We ran scalar-relativistic LDA on the Ga + Lu system (two neutral atoms in free space) (lowest electronic state found, head-on collision, by centre-of-mass energy) (remark: not checked against measurements) and found that its apsis of the collision at 1 eV is 1.984 Å, its apsis of the collision at 3 eV is 1.865 Å, its apsis of the collision at 10 eV is 1.633 Å, its apsis of the collision at 30 eV is 1.378 Å, its apsis of the collision at 100 eV is 1.105 Å and its apsis of the collision at 300 eV is 0.872 Å. When an isolated neutral Ir–Ir atom pair (lowest electronic state found, head-on collision, by centre-of-mass energy) is calculated with scalar-relativistic MP2 (remark: not checked against measurements; lacks spin-orbit coupling, which matters here; far from CCSD(T), as second order isn't enough), the apsis of the collision at 1 eV is 1.727 Å, the apsis of the collision at 3 eV is 1.686 Å and the apsis of the collision at 10 eV is 1.587 Å. We ran scalar-relativistic ωB97M-V on an isolated pair of neutral Al and Ru atoms (lowest electronic state found, head-on collision, by centre-of-mass energy) (remark: not checked against measurements) and found that its apsis of the collision at 1000 eV is 0.515 Å and its apsis of the collision at 3000 eV is 0.3449 Å. We ran scalar-relativistic Hartree-Fock on the Al + As system (two neutral atoms in free space) (lowest electronic state found, head-on collision, by centre-of-mass energy) (remark: not checked against measurements) and found that its apsis of the collision at 1000 eV is 0.475 Å and its apsis of the collision at 3000 eV is 0.3144 Å. When the Sc + Kr system (two neutral atoms in free space) (lowest electronic state found, head-on collision, by centre-of-mass energy) is calculated with scalar-relativistic r2SCAN (remark: not checked against measurements), the apsis of the collision at 1 eV is 2.368 Å, the apsis of the collision at 3 eV is 2.045 Å, the apsis of the collision at 10 eV is 1.714 Å, the apsis of the collision at 30 eV is 1.407 Å, the apsis of the collision at 100 eV is 1.076 Å and the apsis of the collision at 300 eV is 0.808 Å. When the Zn + Te system (two neutral atoms in free space) (lowest electronic state found, head-on collision, by centre-of-mass energy) is calculated with scalar-relativistic PBE0 (remark: not checked against measurements), the apsis of the collision at 1000 eV is 0.640 Å and the apsis of the collision at 3000 eV is 0.4588 Å. We ran scalar-relativistic Hartree-Fock on an isolated pair of neutral Ar and Kr atoms (lowest electronic state found, head-on collision, by centre-of-mass energy) (remark: the same calculation in r2SCAN missed its lab check on noble gases' repulsion below 80 eV) and found that its apsis of the collision at 1 eV is 2.625 Å, its apsis of the collision at 3 eV is 2.281 Å, its apsis of the collision at 10 eV is 1.885 Å, its apsis of the collision at 30 eV is 1.490 Å, its apsis of the collision at 100 eV is 1.092 Å and its apsis of the collision at 300 eV is 0.800 Å. When an isolated pair of neutral O and La atoms (lowest electronic state found, head-on collision, by centre-of-mass energy) is calculated with scalar-relativistic LDA (remark: not checked against measurements; the basis may hold a barely bound electron too tightly), the apsis of the collision at 3000 eV is 0.3118 Å. We ran scalar-relativistic r2SCAN on an isolated pair of neutral Be and Tl atoms (lowest electronic state found, head-on collision, by centre-of-mass energy) (remark: not checked against measurements) and found that its apsis of the collision at 1000 eV is 0.4034 Å and its apsis of the collision at 3000 eV is 0.2579 Å. When the Si + Sb system (two neutral atoms in free space) (lowest electronic state found, head-on collision, by centre-of-mass energy) is calculated with scalar-relativistic PBE0 (remark: not checked against measurements), the apsis of the collision at 1000 eV is 0.553 Å. We ran scalar-relativistic MP2 on an isolated pair of neutral O and Ca atoms (lowest electronic state found, head-on collision, by centre-of-mass energy) (remark: not checked against measurements) and found that its apsis of the collision at 3000 eV is 0.2175 Å. When an isolated neutral Li–Li atom pair (lowest electronic state found, head-on collision, by centre-of-mass energy) is calculated with scalar-relativistic LDA (remark: not checked against measurements), the apsis of the collision at 1 eV is 1.600 Å, the apsis of the collision at 3 eV is 1.281 Å, the apsis of the collision at 10 eV is 0.843 Å, the apsis of the collision at 30 eV is 0.589 Å, the apsis of the collision at 100 eV is 0.3636 Å and the apsis of the collision at 300 eV is 0.1957 Å. When the Si + Rb system (two neutral atoms in free space) (lowest electronic state found, head-on collision, by centre-of-mass energy) is calculated with scalar-relativistic LDA (remark: not checked against measurements), the apsis of the collision at 1000 eV is 0.511 Å and the apsis of the collision at 3000 eV is 0.3343 Å. When the Be + Sr system (two neutral atoms in free space) (lowest electronic state found, head-on collision, by centre-of-mass energy) is calculated with scalar-relativistic Hartree-Fock (remark: not checked against measurements), the apsis of the collision at 1 eV is 2.458 Å, the apsis of the collision at 3 eV is 1.968 Å, the apsis of the collision at 10 eV is 1.441 Å, the apsis of the collision at 30 eV is 1.107 Å, the apsis of the collision at 100 eV is 0.794 Å and the apsis of the collision at 300 eV is 0.545 Å. We ran scalar-relativistic MP2 on the O + Se system (two neutral atoms in free space) (lowest electronic state found, head-on collision, by centre-of-mass energy) (remark: not checked against measurements) and found that its apsis of the collision at 1 eV is 1.281 Å, its apsis of the collision at 3 eV is 1.243 Å, its apsis of the collision at 10 eV is 1.153 Å, its apsis of the collision at 30 eV is 1.018 Å, its apsis of the collision at 100 eV is 0.824 Å and its apsis of the collision at 300 eV is 0.613 Å. We ran scalar-relativistic MP2 on an isolated pair of neutral Y and W atoms (lowest electronic state found, head-on collision, by centre-of-mass energy) (remark: not checked against measurements; lacks spin-orbit coupling, which matters here; less sure, as one determinant describes the pair poorly) and found that its apsis of the collision at 1 eV is 1.809 Å. We ran scalar-relativistic MP2 on the Mg + Bi system (two neutral atoms in free space) (lowest electronic state found, head-on collision, by centre-of-mass energy) (remark: not checked against measurements; lacks spin-orbit coupling, which matters here) and found that its apsis of the collision at 1 eV is 2.253 Å, its apsis of the collision at 3 eV is 2.000 Å, its apsis of the collision at 10 eV is 1.683 Å, its apsis of the collision at 30 eV is 1.373 Å and its apsis of the collision at 100 eV is 1.064 Å. We ran scalar-relativistic MP2 on an isolated pair of neutral K and Ni atoms (lowest electronic state found, head-on collision, by centre-of-mass energy) (remark: not checked against measurements) and found that its apsis of the collision at 30 eV is 1.147 Å, its apsis of the collision at 100 eV is 0.903 Å, its apsis of the collision at 300 eV is 0.696 Å, its apsis of the collision at 1000 eV is 0.502 Å and its apsis of the collision at 3000 eV is 0.3349 Å. When an isolated pair of neutral Cl and Sr atoms (lowest electronic state found, head-on collision, by centre-of-mass energy) is calculated with scalar-relativistic MP2 (remark: not checked against measurements), the apsis of the collision at 1000 eV is 0.537 Å and the apsis of the collision at 3000 eV is 0.3623 Å. When the Tc + W system (two neutral atoms in free space) (lowest electronic state found, head-on collision, by centre-of-mass energy) is calculated with scalar-relativistic Hartree-Fock (remark: not checked against measurements), the apsis of the collision at 300 eV is 0.942 Å, the apsis of the collision at 1000 eV is 0.714 Å and the apsis of the collision at 3000 eV is 0.526 Å. When the Ga + Pb system (two neutral atoms in free space) (lowest electronic state found, head-on collision, by centre-of-mass energy) is calculated with scalar-relativistic ωB97M-V (remark: not checked against measurements), the apsis of the collision at 300 eV is 0.929 Å, the apsis of the collision at 1000 eV is 0.685 Å and the apsis of the collision at 3000 eV is 0.504 Å. We ran scalar-relativistic MP2 on the H + Lu system (two neutral atoms in free space) (lowest electronic state found, head-on collision, by centre-of-mass energy) (remark: not checked against measurements) and found that its apsis of the collision at 1000 eV is 0.2205 Å and its apsis of the collision at 3000 eV is 0.1266 Å. We ran scalar-relativistic ωB97M-V on the C + Ir system (two neutral atoms in free space) (lowest electronic state found, head-on collision, by centre-of-mass energy) (remark: not checked against measurements) and found that its apsis of the collision at 300 eV is 0.647 Å, its apsis of the collision at 1000 eV is 0.4451 Å and its apsis of the collision at 3000 eV is 0.2967 Å. When the Ti + Cd system (two neutral atoms in free space) (lowest electronic state found, head-on collision, by centre-of-mass energy) is calculated with scalar-relativistic PBE0 (remark: not checked against measurements), the apsis of the collision at 1 eV is 2.221 Å, the apsis of the collision at 3 eV is 1.993 Å, the apsis of the collision at 10 eV is 1.684 Å, the apsis of the collision at 30 eV is 1.388 Å, the apsis of the collision at 100 eV is 1.078 Å and the apsis of the collision at 300 eV is 0.826 Å. When the Mn + Rb system (two neutral atoms in free space) (lowest electronic state found, head-on collision, by centre-of-mass energy) is calculated with scalar-relativistic PBE0 (remark: not checked against measurements), the apsis of the collision at 1 eV is 2.545 Å, the apsis of the collision at 3 eV is 2.043 Å, the apsis of the collision at 10 eV is 1.628 Å, the apsis of the collision at 30 eV is 1.328 Å, the apsis of the collision at 100 eV is 1.038 Å and the apsis of the collision at 300 eV is 0.805 Å. We ran scalar-relativistic LDA on the He + Mo system (two neutral atoms in free space) (lowest electronic state found, head-on collision, by centre-of-mass energy) (remark: not checked against measurements) and found that its apsis of the collision at 1 eV is 1.732 Å, its apsis of the collision at 3 eV is 1.433 Å, its apsis of the collision at 10 eV is 1.138 Å, its apsis of the collision at 30 eV is 0.891 Å, its apsis of the collision at 100 eV is 0.635 Å and its apsis of the collision at 300 eV is 0.4422 Å. When the He + Be system (two neutral atoms in free space) (lowest electronic state found, head-on collision, by centre-of-mass energy) is calculated with scalar-relativistic r2SCAN (remark: not checked against measurements), the apsis of the collision at 1 eV is 1.709 Å, the apsis of the collision at 3 eV is 1.141 Å, the apsis of the collision at 10 eV is 0.789 Å, the apsis of the collision at 30 eV is 0.564 Å, the apsis of the collision at 100 eV is 0.3458 Å and the apsis of the collision at 300 eV is 0.1826 Å. When the Ti + Pb system (two neutral atoms in free space) (lowest electronic state found, head-on collision, by centre-of-mass energy) is calculated with scalar-relativistic PBE0 (remark: not checked against measurements), the apsis of the collision at 300 eV is 0.894 Å, the apsis of the collision at 1000 eV is 0.652 Å and the apsis of the collision at 3000 eV is 0.4637 Å. When the Ni + Zr system (two neutral atoms in free space) (lowest electronic state found, head-on collision, by centre-of-mass energy) is calculated with scalar-relativistic MP2 (remark: not checked against measurements), the apsis of the collision at 300 eV is 0.799 Å, the apsis of the collision at 1000 eV is 0.600 Å and the apsis of the collision at 3000 eV is 0.4187 Å. When the Si + V system (two neutral atoms in free space) (lowest electronic state found, head-on collision, by centre-of-mass energy) is calculated with scalar-relativistic ωB97M-V (remark: not checked against measurements), the apsis of the collision at 1 eV is 1.708 Å, the apsis of the collision at 3 eV is 1.596 Å, the apsis of the collision at 10 eV is 1.396 Å, the apsis of the collision at 30 eV is 1.164 Å, the apsis of the collision at 100 eV is 0.916 Å and the apsis of the collision at 300 eV is 0.673 Å. We ran scalar-relativistic MP2 on the Be + Mo system (two neutral atoms in free space) (lowest electronic state found, head-on collision, by centre-of-mass energy) (remark: not checked against measurements) and found that its apsis of the collision at 1000 eV is 0.3528 Å and its apsis of the collision at 3000 eV is 0.2109 Å. We ran scalar-relativistic r2SCAN on the Cu + Tc system (two neutral atoms in free space) (lowest electronic state found, head-on collision, by centre-of-mass energy) (remark: not checked against measurements) and found that its apsis of the collision at 1000 eV is 0.606 Å and its apsis of the collision at 3000 eV is 0.4309 Å.